{"formula": "gaseous HfCl(NH3)⁻", "case": "triplet, anion of: amminechlorohafnium", "xc": "ωB97X-D3(BJ)", "remark": "a ground state's spin is unsure; more diffuse functions might bind the anion more", "vibrational zero-point energy [eV]": 0.981, "lowest harmonic frequency [cm-1]": 18, "highest harmonic frequency [cm-1]": 3300}
{"formula": "gaseous Ni(dmap)2⁺", "case": "doublet, cation of: bis(1-dimethylamino-2-propoxo)nickel", "xc": "ωB97X-D3(BJ)", "vibrational zero-point energy [eV]": 9.598}
{"formula": "gaseous WCl2", "case": "name: tungsten dichloride", "xc": "ωB97X-D3(BJ)", "remark": "a ground state's spin is unsure", "vibrational zero-point energy [eV]": 0.053}
{"formula": "gaseous TeBr⁺", "case": "triplet, cation of: tellurium monobromide", "xc": "ωB97X-D3(BJ)", "vibrational zero-point energy [eV]": 0.021, "vibrational constant ω_e [cm-1]": 338}
{"formula": "gaseous Ir(SiH3)(CO)2⁻", "case": "doublet, anion of: dicarbonyl(silyl)iridium", "xc": "ωB97X-D3(BJ)", "vibrational zero-point energy [eV]": 1.102}
{"formula": "gaseous ReF6⁺", "case": "singlet, cation of: rhenium hexafluoride", "xc": "ωB97X-D3(BJ)", "vibrational zero-point energy [eV]": 0.442, "lowest harmonic frequency [cm-1]": 139, "highest harmonic frequency [cm-1]": 848}
{"formula": "gaseous AuBr2⁻", "case": "singlet, anion of: gold dibromide", "xc": "ωB97X-D3(BJ)", "vibrational zero-point energy [eV]": 0.037}
{"formula": "gaseous TiMeCl2⁺", "case": "singlet, cation of: dichloro(methyl)titanium", "xc": "ωB97X-D3(BJ)", "vibrational zero-point energy [eV]": 1.020, "lowest harmonic frequency [cm-1]": 108, "highest harmonic frequency [cm-1]": 3168}
{"formula": "gaseous InMe2(dmae)⁻", "case": "doublet, rearranged, anion of: (2-dimethylaminoethoxo)dimethylindium", "xc": "ωB97X-D3(BJ)", "remark": "the ion is at best metastable", "vibrational zero-point energy [eV]": 5.788}
{"formula": "gaseous InCl3(NHMe2)⁻", "case": "doublet, anion of: trichloro(dimethylamine)indium", "xc": "ωB97X-D3(BJ)", "vibrational zero-point energy [eV]": 2.680}
{"formula": "gaseous Sc(MeCp)3", "case": "name: tris(methylcyclopentadienyl)scandium", "xc": "ωB97X-D3(BJ)", "vibrational zero-point energy [eV]": 9.220}
{"formula": "gaseous TeH(NHMe)⁺", "case": "doublet, cation of: hydrido(methylamido)tellurium", "xc": "ωB97X-D3(BJ)", "vibrational zero-point energy [eV]": 1.664, "lowest harmonic frequency [cm-1]": 94, "highest harmonic frequency [cm-1]": 3597}
{"formula": "gaseous CoF(OH)", "case": "name: fluoro(hydroxo)cobalt", "xc": "ωB97X-D3(BJ)", "vibrational zero-point energy [eV]": 0.384}
{"formula": "gaseous HfF4(py)", "case": "name: tetrafluoro(pyridine)hafnium", "xc": "ωB97X-D3(BJ)", "vibrational zero-point energy [eV]": 2.720}
{"formula": "gaseous AlBr3(PMe3)⁺", "case": "doublet, cation of: tribromo(trimethylphosphine)aluminium", "xc": "ωB97X-D3(BJ)", "vibrational zero-point energy [eV]": 3.213}
{"formula": "gaseous LuCl2", "case": "name: lutetium dichloride", "xc": "ωB97X-D3(BJ)", "vibrational zero-point energy [eV]": 0.047}
{"formula": "gaseous Hf(MeCp)", "case": "name: (methylcyclopentadienyl)hafnium", "xc": "ωB97X-D3(BJ)", "vibrational zero-point energy [eV]": 3.040}
{"formula": "gaseous ZrCl4(thf)", "case": "name: tetrachloro(tetrahydrofuran)zirconium", "xc": "ωB97X-D3(BJ)", "vibrational zero-point energy [eV]": 3.413}
{"formula": "gaseous C2HF5⁻", "case": "doublet, much stretched, anion of: pentafluoroethane", "xc": "ωB97X-D3(BJ)", "remark": "the ion is at best metastable", "vibrational zero-point energy [eV]": 0.866, "lowest harmonic frequency [cm-1]": 58, "highest harmonic frequency [cm-1]": 3270}
{"formula": "gaseous IrHCl3⁺", "case": "singlet, cation of: trichlorohydridoiridium", "xc": "ωB97X-D3(BJ)", "vibrational zero-point energy [eV]": 0.348, "lowest harmonic frequency [cm-1]": 117, "highest harmonic frequency [cm-1]": 2508}
{"formula": "gaseous BMe(NEt2)", "case": "name: (diethylamido)(methyl)boron", "xc": "ωB97X-D3(BJ)", "vibrational zero-point energy [eV]": 4.910}
{"formula": "gaseous AlMe2(CH2Ph)⁻", "case": "doublet, anion of: (benzyl)dimethylaluminium", "xc": "ωB97X-D3(BJ)", "vibrational zero-point energy [eV]": 5.127}
{"formula": "gaseous Ir(CO)(PF3)⁻", "case": "singlet, anion of: carbonyl(trifluorophosphine)iridium", "xc": "ωB97X-D3(BJ)", "vibrational zero-point energy [eV]": 0.488, "lowest harmonic frequency [cm-1]": 12, "highest harmonic frequency [cm-1]": 1962}
{"formula": "gaseous NbI4", "case": "name: niobium tetraiodide", "xc": "ωB97X-D3(BJ)", "vibrational zero-point energy [eV]": 0.079, "lowest harmonic frequency [cm-1]": 23, "highest harmonic frequency [cm-1]": 302}